Simulation summary

At the DFT-r2SCAN level, the (10-10) surface of Ag7Cu2 (space group P-3m1) (9.8 Å film) shows a density of states within about 0.2 eV of the Fermi level of 0.259 states/eV per atom.
At the DFT-HSE06 level, a neutral magnesium antisite on the iridium site (Mg_Ir) (site 2 of 2) in ZnIr₂Mg₃Si₂ (space group P3m1) (32 atoms per supercell, pure elements as reference) (remark: doubtful: it includes the strain energy of another functional's geometry) shows a formation energy of 3.9 eV.
At the DFT-r2SCAN level, manganese replacing hafnium (Mn_Hf) (site 3 of 3) in TiHf₅C₆ (space group P3̄m1) (sublattice concentration 1/20) shows a lattice constant a of 3.239 Å, a lattice constant c of 15.83 Å, a mean distance from the doped site to its 6 nearest neighbours of 2.253 Å and a change in volume per atom of -1.008 %.
At the DFT-r2SCAN level, the (112̄0) surface plane of Cu₂AgRu (space group P3m1) (d_slab = 5.3 Å) shows a calculated band gap of 0.0 eV.
According to optB88-vdW, the neutral chlorine vacancy (V_Cl) (site 1 of 2) in CoZr₆Cl₁₅ (space group Im3̄m) (44 atoms per supercell, pure elements as reference) (remark: doubtful: it includes the strain energy of another functional's geometry) has a formation energy of 4.1 eV.
According to optPBE-vdW, the (101̄0) surface plane of Ag₃Au₂La₃ (space group P6̄2m) (d_slab = 6.4 Å) has a work function of 3.3 eV.
According to r²SCAN+rVV10, an isolated sheet of AsP₅ (space group Cm) (1L) (remark: doubtful) has an electron affinity of 4.1 eV.
According to DFT-HSE06, CuFe₂Hf₂ (space group C2/c) (remark: doubtful: it includes the strain energy of another functional's geometry) has a formation energy of 0.5 eV per atom.
At the M06-HF level, Ag₃TeS₃F (space group R3m) shows an onset of strong absorption (10 per μm) of 8.093 eV, a reflectance at 589 nm of 9.476 %, a refractive index at 589 nm of 1.889, an extinction coefficient at 589 nm of 0.000, a refractive index at 193 nm of 2.173 and an extinction coefficient at 193 nm of 0.000.
At the DFT-r2SCAN level, the (001) surface plane of In₃Te (space group Pnma) (d_slab = 9.7 Å) (remark: doubtful) shows a density of states within about 0.2 eV of the Fermi level of 0.391 states/eV per atom.
According to WC, the (110) surface of CsBaIrH6 (space group F-43m) (5.8 Å film) has an electron affinity of 1.2 eV.
According to DFT-r2SCAN, the (100) surface plane of V₃SrO₈ (space group C2/m) (d_slab = 12.9 Å) has a mean distance to the nearest neighbour of 1.752 Å, a distance between the film's outermost nuclei of 12.61 Å and a shortest distance between two atoms of 1.573 Å.
According to DFT-PBEsol, PtY₂Si₃ (space group Fmmm) has a density of states within about 0.4 eV of the Fermi level of 0.356 states/eV per atom.
According to DFT-PBEsol, Al₆Co₂Rh₃Ru (space group P4/mmm) has a density of states within about 0.4 eV of the Fermi level of 0.365 states/eV per atom, a spin polarisation near the Fermi level of 4.22 % and a largest spin moment on one atom of 0.199 μB.
At the HISS level, Ti2Co3Ge (space group P63/mmc) shows a density of states within about 0.4 eV of the Fermi level of 0.539 states/eV per atom.
According to DFT-HSE06, neutral interstitial hydrogen (Hᵢ) in La₆CO₅ (space group C2/m) (36 atoms per supercell, pure elements as reference) (remark: doubtful: it includes the strain energy of another functional's geometry) has a formation energy of -0.2 eV.
According to HISS, Ni₄Ti₃As₄ (space group I4̄2m) has a calculated widest gap near the Fermi level of 1.112 eV and a calculated gap between filled and empty levels of 1.112 eV.
According to r²SCAN+D3(BJ)-ATM, the (010) surface of Ba2Cu2BiS5 (space group C2/m) (8.1 Å film) has a density of states within about 0.2 eV of the Fermi level of 0.507 states/eV per atom.
At the DFT-PBEsol level, Hf5Si3 (space group P63/mcm) shows a density of states within about 0.4 eV of the Fermi level of 0.483 states/eV per atom.
At the DFT-r2SCAN level, calcium replacing platinum (Ca_Pt) in In₂Pt₃ (space group P6₃/mmc) (sublattice concentration 1/24) shows a density of states within about 0.4 eV of the Fermi level of 0.255 states/eV per atom.
According to DFT-r2SCAN, a neutral lanthanum antisite on the silver site (La_Ag) (next to 6 Ag, 3 Ba, 4 Ca and 1 La) in Ag₄LaCa₂Ba (space group R3̄m) (32-atom supercell) has a density of states within about 0.4 eV of the Fermi level of 0.710 states/eV per atom.
According to DFT (LDA), Ba₂Mg₄SbAsBi₂ (space group Cm) (remark: doubtful: it includes the strain energy of another functional's geometry) has an energy of mixing from BaMg2SbBi and BaMg2AsBi in the P3m1 structure of 3.268 meV/atom.
At the SevenNet-l3i5 (machine-learned potential) level, a neutral gold antisite on the magnesium site (Au_Mg) in ZnAu₃Y₃Mg₂ (space group Cm) (27 atoms per supercell, pure elements as reference) shows a formation energy of -0.4 eV.
At the rVV10 level, an isolated sheet of SnTi₂Hf₂S₁₀ (space group C2/m) (1L) shows an ionization potential of 6.4 eV.